Computed values

BaCa3Zn2N2As2 (Pm)
functional: r²SCAN
directional harmonic mean hole mass ⟨1/mh*⟩⁻¹: 0.256 m_0
median energy of optical transitions: 4.139 eV

CuAlSe₂ (P4₂/m)
functional: HLE17
directional harmonic mean hole mass ⟨1/mh*⟩⁻¹: 1.137 m_0